Calculations on In3AlN3Sb in Pmm2 with SCAN yield a D(E) averaged from about 0.2 eV below to about 0.2 eV above E_F of 0.124 states/eV per atom.
With DD-RSH-CAM, we obtain for NaH2N in P-421m (-1% biaxial strain in the (001) plane) a calculated minimum vertical band gap of 6.147 eV.
Calculations on Lu₂RuNi₃ in R-3m ((10-10)-plane biaxial strain: -2.4%) with WC yield a V/N of 14.3 Å³ per atom.
Calculations on HfWSi in Fmmm with DFT-PBEsol yield a V/N of 15.8 Å³ per atom.
With MACE-MPA-0 (machine-learned potential), we obtain for Ba₂CrNbO₆ in Fm-3m (remark: not the ground state) a polycrystalline P-wave velocity of 6.459 km s⁻¹, an aggregate shear-wave velocity V_S of 3.650 km s⁻¹ and an elastic Debye temperature θ_D of 505.6 K.
With DFT (r2SCAN), we obtain for Cs₆B₂S₅O in Pm a heat of formation of -1.37 eV per atom.
With DFT-PBEsol, we obtain for La₂ScAlO₆ in R-3 a calculated energy band gap of 4.34 eV.
Calculations on Nb₄N₅ in I4/m with DFT-PBEsol yield a calculated energy band gap of 0.00 eV.
Calculations on TiNbVW in F-43m ((001)-plane biaxial strain: -1.5%) with PET-OMAD-S (machine-learned potential) yield a V/N of 15.3 Å³ per atom.
Calculations on Ru₄Zn₂SnGe in P4/mmm (lattice parameters set to Ru₄Zn₂GaGe values) with DFT-PBEsol yield a calculated energy band gap of 0.00 eV.
Calculations on Sc3Bi2 in R-3m with DFT (r2SCAN) yield a D(E) averaged from about 0.2 eV below to about 0.2 eV above E_F of 1.036 states/eV per atom.
With MGGAC, we obtain for TiMn₂Ga in Fm-3m ((001) in-plane biaxial strain of +2.4%, no out-of-plane cell relaxation) (remark: doubtful) a D(E) averaged from about 0.2 eV below to about 0.2 eV above E_F of 0.691 states/eV per atom, an average Fermi velocity of 4.193 10⁵ m/s, a spin polarization P close to the Fermi level of -35.36 % and a maximum local spin moment of 3.523 Bohr magnetons.